Simulation summary

the tetragonal Co4Pt4Ni(100) surface (No. 139) (7.9 Å thick film) was studied in DFT (PBEsol), where its magnetic moment per atom equals 1.09 μB per atom. Y3MnAl3Si2 (P-62m) was studied in HSE06 hybrid DFT (remark: not the ground state), where its magnetic moment per atom equals 0.35 μB per atom. Within DFT (PBEsol), the hexagonal MoCo5(10-10) surface (No. 189) (11.3 Å thick film) is found to have a magnetic moment per atom of 0.76 μB per atom. Within DFT (PBEsol), the cubic CrIr3(111) surface (No. 221) (8.7 Å thick film) is found to have a magnetic moment per atom of 0.23 μB per atom. the cubic MnFeAs(110) surface (No. 216) (7.7 Å thick film) was studied in DFT (PBEsol) (remark: doubtful), where its magnetic moment per atom equals 0.63 μB per atom. Within DFT (PBEsol), the rhombohedral Y2Ni2Se(11-20) surface (No. 166) (7.8 Å thick film) is found to have a magnetic moment per atom of 0.00 μB per atom. The (100) surface of CuTa2O6 (P-1) (7.3 Å film) was studied in DFT (PBEsol) (remark: not the ground state), where its magnetic moment per atom equals 0.11 μB per atom. trigonal MnIr3Al2 (No. 164) was studied in r2SCAN meta-GGA, where its magnetic moment per atom equals 0.71 μB per atom. the orthorhombic SrCrMn2F8(010) surface (No. 65) (11.1 Å thick film) was studied in HISS (remark: not the ground state), where its magnetic moment per atom equals 1.17 μB per atom. rhombohedral RuCo3Cu (No. 160) was studied in BEEF-vdW, where its magnetic moment per atom equals 0.94 μB per atom. A (110) film of Zr3Ti2Zn (about 9 Å thick, with Hf for the outermost Ti) was studied in DFT (PBEsol) (remark: doubtful), where its magnetic moment per atom equals 0.12 μB per atom. Within HISS, the orthorhombic YCo2In(001) surface (No. 51) (7.1 Å thick film) is found to have a magnetic moment per atom of 0.89 μB per atom. The (100) surface of Fe2Co2Ni (I4mm) (6.1 Å film) was studied in r2SCAN meta-GGA, where its magnetic moment per atom equals 2.08 μB per atom. Within PBEsol+U, rhombohedral CaCu3Si3GeO12 (No. 148) is found to have a magnetic moment per atom of 0.15 μB per atom. Within r2SCAN meta-GGA, the rhombohedral CoPd3(11-20) surface (No. 166) (5.4 Å thick film) is found to have a magnetic moment per atom of 0.80 μB per atom. Within HISS, the tetragonal Li2EuGeS4(100) surface (No. 121) (16.2 Å thick film) is found to have a magnetic moment per atom of 0.88 μB per atom.